Computed values

## am-InGaZnO4, Zn atom (bonded to 4 O at 1.90 to 2.05 Å), defect-free, melt-quenched sample 3
DFT-r2SCAN results
remark: such values missed their lab check; a learned potential made the glass
quadrupole coupling C_Q of ⁶⁷Zn: 21.6 MHz
field-gradient asymmetry η: 0.81